DFT results

Cs1 Li2 Sb1 (R-3m) | LDA | electron effective mass: 0.21 mₑ
As1 Bi2 P5 S12 (Pm) | r2SCAN+D3(BJ) | hole effective mass mh* harmonically averaged over directions: 0.832 mₑ | maximum zone-centre phonon frequency ω_max of the modelled cell: 525.6 1/cm
In2PbBi2 (C2/m) | PBEsol | min. optical phonon freq. at Γ (imag. as negative): 19.32 1/cm
Cd1 Hg2 Te3 (Cmc21) | Stillinger-Weber (force field) (remark: without LO-TO splitting) | highest Γ-point phonon frequency: 192 1/cm
Nb2 Ta1 (C2/m) | r²SCAN | average volume per atom: 18.0 Å³/atom
As1 Ba1 Bi1 O6 Sr1 (R3) | LC-ωPBE (remark: without LO-TO splitting) | highest Γ-point phonon frequency: 781 1/cm
Ge6 Si1 Sn1 (I-4), +2% isotropic strain within the (001) plane | GFN1-xTB (tight binding) | computed Eg: 0.00 eV
AlBN2 (R3m), at 3 GPa | PBEsol (remark: doubtful) | lattice thermal conductivity parallel to c (300 K): 45.76 W/(m K)